Simulation summary

Compound, Symmetry, Case, Method, Remark, Result
Tl2HgSnTe4, No. 121, holes, r²SCAN + spin-orbit coupling, "The undoped crystal's own electrons and holes change the coefficient by 10 μV/K or more up to 10¹⁸ per cm³ at 300 K, up to 10¹⁹ at 600 K and up to 10²⁰ at 900 K, and the second set's often at heavier doping and lower temperature too. Those values, of which some even have their sign reversed, hang on the gap, and on giving electrons and holes the same relaxation time. r2SCAN usually makes a gap too narrow. HSE06 gives these bands a gap of 0.38 eV", maximum power factor divided by relaxation time at room temperature 3.7 ×10¹⁰ W/(m K² s); maximum power factor divided by relaxation time at 600 K 10 ×10¹⁰ W/(m K² s); maximum power factor divided by relaxation time at 900 K 19 ×10¹⁰ W/(m K² s)
C3H9Li2NO7S, No. 2, holes, r²SCAN + spin-orbit coupling, "The holes are so heavy that they may hop rather than move in bands, which the calculation assumes", maximum power factor divided by relaxation time at room temperature 1.6 ×10¹⁰ W/(m K² s); maximum power factor divided by relaxation time at 600 K 1.9 ×10¹⁰ W/(m K² s); maximum power factor divided by relaxation time at 900 K 1.9 ×10¹⁰ W/(m K² s)
Ca2ZnGe2O7, No. 113, n-type conduction, HSE06 + spin-orbit coupling, -, maximum power factor divided by relaxation time at room temperature 2.7 ×10¹⁰ W/(m K² s); maximum power factor divided by relaxation time at 600 K 7.3 ×10¹⁰ W/(m K² s); maximum power factor divided by relaxation time at 900 K 13 ×10¹⁰ W/(m K² s)
Ca2V2O7, No. 2, n-type conduction, r²SCAN + spin-orbit coupling, "The electrons are so heavy that they may hop rather than move in bands, which the calculation assumes", maximum power factor divided by relaxation time at room temperature 0.88 ×10¹⁰ W/(m K² s); maximum power factor divided by relaxation time at 600 K 1.2 ×10¹⁰ W/(m K² s); maximum power factor divided by relaxation time at 900 K 1.3 ×10¹⁰ W/(m K² s)
Ba2HfO4, No. 139, n-type conduction, HSE06 + spin-orbit coupling, -, highest power factor normalised by the relaxation time at room temperature with a Seebeck coefficient of magnitude no less than 100 microvolts per K 3.2 ×10¹⁰ W/(m K² s); highest power factor normalised by the relaxation time at 600 K with a Seebeck coefficient of magnitude no less than 100 microvolts per K 24 ×10¹⁰ W/(m K² s)
Sr4Hf3TiO12, No. 2, holes, r²SCAN + spin-orbit coupling, -, maximum power factor divided by relaxation time at room temperature 24 ×10¹⁰ W/(m K² s); maximum power factor divided by relaxation time at 600 K 40 ×10¹⁰ W/(m K² s); maximum power factor divided by relaxation time at 900 K 47 ×10¹⁰ W/(m K² s)
YBiS3, No. 11, n-type conduction, r²SCAN + spin-orbit coupling, -, maximum power factor divided by relaxation time at room temperature 9.7 ×10¹⁰ W/(m K² s); maximum power factor divided by relaxation time at 600 K 22 ×10¹⁰ W/(m K² s); maximum power factor divided by relaxation time at 900 K 31 ×10¹⁰ W/(m K² s)
MgGeP2, I-42d, electrons, HSE06 + spin-orbit coupling, -, highest power factor normalised by the relaxation time at 600 K with a Seebeck coefficient of magnitude no less than 100 microvolts per K 32 ×10¹⁰ W/(m K² s)
NdZnPO, No. 166, holes, HSE06 hybrid DFT, -, maximum power factor divided by relaxation time at room temperature 11 ×10¹⁰ W/(m K² s); maximum power factor divided by relaxation time at 600 K 22 ×10¹⁰ W/(m K² s); maximum power factor divided by relaxation time at 900 K 31 ×10¹⁰ W/(m K² s)
Zr2NiP2, No. 194, n-type conduction, r²SCAN + spin-orbit coupling, "The undoped crystal's own electrons and holes change the coefficient by 10 μV/K or more up to 10²¹ per cm³ at 300 K, up to 10²¹ at 600 K and up to 10²¹ at 900 K, and the second set's often at heavier doping and lower temperature too. Those values hang on the overlap, and on giving electrons and holes the same relaxation time. r2SCAN can close a real gap. HSE06 gives these bands no gap", maximum power factor divided by relaxation time at room temperature 5.8 ×10¹⁰ W/(m K² s); maximum power factor divided by relaxation time at 600 K 17 ×10¹⁰ W/(m K² s); maximum power factor divided by relaxation time at 900 K 27 ×10¹⁰ W/(m K² s)
C8H6Br2HgN4, No. 14, n-type conduction, r²SCAN + spin-orbit coupling, -, maximum power factor divided by relaxation time at room temperature 7.5 ×10¹⁰ W/(m K² s); maximum power factor divided by relaxation time at 600 K 9.2 ×10¹⁰ W/(m K² s); maximum power factor divided by relaxation time at 900 K 9.4 ×10¹⁰ W/(m K² s)
dolomite (CaMg(CO3)2), -, n-type conduction, HSE06 + spin-orbit coupling, -, maximum power factor divided by relaxation time at room temperature 6.8 ×10¹⁰ W/(m K² s); maximum power factor divided by relaxation time at 600 K 20 ×10¹⁰ W/(m K² s); maximum power factor divided by relaxation time at 900 K 31 ×10¹⁰ W/(m K² s)